formula  space group  case  measured  functional  result
MnBeSi  P2₁/m  -  -  r²SCAN  density 4.77 g/cm³; energy above competing phases 231 meV/atom; cohesive energy 3.94 eV/atom; states at Fermi level 0.38 per eV per atom
Ac₄Ni₃O₉  I4mm  -  -  r²SCAN  density 9.16 g/cm³; energy above competing phases 43 meV/atom; cohesive energy 6.03 eV/atom
LaNb₈N  P4/nmm  -  -  r²SCAN  density 7.83 g/cm³; energy above competing phases 65 meV/atom; cohesive energy 6.27 eV/atom; states at Fermi level 1.19 per eV per atom
V₂O₃F  Cmcm  -  V2O3F (rutile, P42/mnm): density = 4.57 g/cm³ (X-ray density, X-ray cell)  r²SCAN+U+rVV10  density 4.49 g/cm³; energy above competing phases 4 meV/atom
NaCuTe  P4/nmm  -  -  r²SCAN+rVV10  density 5.37 g/cm³; energy above competing phases 30 meV/atom; cohesive energy 3.16 eV/atom
Ni₂IrSi  I4/mcm  -  -  r²SCAN  density 12.03 g/cm³; energy above competing phases 29 meV/atom; cohesive energy 5.68 eV/atom; states at Fermi level 0.59 per eV per atom
HfVW  Imma  -  -  GGA-PBE  density 13.21 g/cm³; energy above competing phases -4 meV/atom; cohesive energy 6.84 eV/atom; states at Fermi level 1.38 per eV per atom
germanium ditelluride  Pc  -  -  r²SCAN+D4  density 5.83 g/cm³; states at Fermi level 0.06 per eV per atom
ThC6  R-3m  -  -  r²SCAN  density 6.63 g/cm³; energy above competing phases 146 meV/atom; cohesive energy 7.40 eV/atom; states at Fermi level 0.24 per eV per atom
Zr₃Te₄F₄  P3m1  -  -  r²SCAN+D4  density 5.35 g/cm³; energy above competing phases 378 meV/atom
LiEuS₂  R-3m  -  -  r²SCAN  density 4.32 g/cm³; energy above competing phases 82 meV/atom; cohesive energy 4.19 eV/atom; states at Fermi level 0.59 per eV per atom
Pb₃O₂S  I4/mmm  -  -  r²SCAN  density 7.63 g/cm³; cohesive energy 3.79 eV/atom
AlOF  Pmn21  -  -  GGA-PBE  density 3.11 g/cm³; energy above competing phases 75 meV/atom; cohesive energy 5.72 eV/atom
Rb₂LiDyBr₆  Fm-3m  -  -  GGA-PBE  density 3.99 g/cm³; energy above competing phases 5 meV/atom
YAuTe₂  C2/m  -  -  rev-vdW-DF2  density 7.04 g/cm³; energy above competing phases 166 meV/atom
Hf₅Si₃  P6₃/mcm  -  density = 10.837 g/cm³ (X-ray)  r²SCAN  density 11.05 g/cm³; energy above competing phases 38 meV/atom; cohesive energy 6.51 eV/atom; states at Fermi level 0.36 per eV per atom
La₂CuAuSe₄  Pma2  -  -  r²SCAN+rVV10  density 7.34 g/cm³; energy above competing phases 45 meV/atom; cohesive energy 4.90 eV/atom
Na5Li(O2)3  R3m  -  -  r²SCAN  density 2.48 g/cm³; energy above competing phases 73 meV/atom; cohesive energy 3.18 eV/atom
rubidium hexafluoromanganate(IV)  P-3m1  -  Rb2MnF6 (cubic, K2PtCl6 type, Fm-3m): density = 3.73 g/cm³ (X-ray density)  GGA-PBE  density 3.70 g/cm³; energy above competing phases 13 meV/atom; cohesive energy 4.08 eV/atom
Ca2Fe2O5  Pbam  -  Ca2Fe2O5 (srebrodolskite, Pnma): density = 4.03 g/cm³ (calculated from X-ray cell)  r²SCAN+U  density 4.21 g/cm³; energy above competing phases 39 meV/atom
Sc₃Hf₂Ga₃  P6₃/mcm  NM calculation  -  r²SCAN  density 7.11 g/cm³; cohesive energy 4.70 eV/atom; states at Fermi level 0.87 per eV per atom
MnIn₂GaO₆  R3m  -  -  r²SCAN  density 6.49 g/cm³; cohesive energy 4.74 eV/atom
Ir₉Sn₅B₄  P-62m  -  -  GGA-PBE  density 13.80 g/cm³; energy above competing phases 25 meV/atom; cohesive energy 6.17 eV/atom; states at Fermi level 0.19 per eV per atom
Ag₂Cd(CN)₄  P2/m  -  -  r²SCAN  density 3.61 g/cm³; energy above competing phases 427 meV/atom; cohesive energy 4.72 eV/atom
CaGe₃Br₈  R-3m  -  -  r²SCAN+rVV10  density 4.16 g/cm³; energy above competing phases 17 meV/atom; cohesive energy 3.17 eV/atom
CeMg6Zn3  P6/mmm  -  -  r²SCAN  density 3.76 g/cm³; energy above competing phases 140 meV/atom; cohesive energy 1.88 eV/atom; states at Fermi level 0.50 per eV per atom
Li₂ReN₃  Cmc2₁  -  -  GGA-PBE  density 5.32 g/cm³; energy above competing phases 38 meV/atom; cohesive energy 4.90 eV/atom
Na3CuZn2As3  P-62m  -  -  r²SCAN+rVV10  density 4.24 g/cm³; energy above competing phases 69 meV/atom; cohesive energy 2.63 eV/atom; states at Fermi level 0.32 per eV per atom
TiMoSi  P-62m  -  -  r²SCAN  density 6.34 g/cm³; energy above competing phases 56 meV/atom; cohesive energy 5.59 eV/atom; states at Fermi level 0.91 per eV per atom
aluminum phosphate  C222  -  AlPO4 (trigonal, P3121): density = 2.566 g/cm³ (293 K)  r²SCAN  density 1.50 g/cm³; energy above competing phases 33 meV/atom; cohesive energy 5.88 eV/atom
K₄LiInSn₃  Cc  -  -  GGA-PBE  density 3.08 g/cm³; cohesive energy 2.15 eV/atom
Cr₃NiAs₄  Pmma  -  -  GGA-PBE  density 6.80 g/cm³; energy above competing phases 41 meV/atom; cohesive energy 3.81 eV/atom; states at Fermi level 0.47 per eV per atom